With PBEsol, we obtain for La2PdCu3Ge4 (lanthanum palladium copper germanide) in P-4m2, #115 a density of states within about 0.4 eV of the Fermi level of 0.428 states/eV per atom.